With r2SCAN+rVV10 on rescaled r2SCAN geometries, we obtain for P trapped at a vacancy of Al in TiAlN2 (I41/amd) (remark: not checked against measurements; the small cell strains the interstitial, raising its energy; the lone vacancy reconstructs, with one Ti atom moved from its own site to a site of Al) a log10 of the vacancy-to-host-atom ratio at which half of the phosphorus is trapped at 100 °C of -52.2, a log10 of the vacancy-to-host-atom ratio at which half of the phosphorus is trapped at 400 °C of -29.1 and a log10 of the vacancy-to-host-atom ratio at which half of the phosphorus is trapped at 800 °C of -18.4.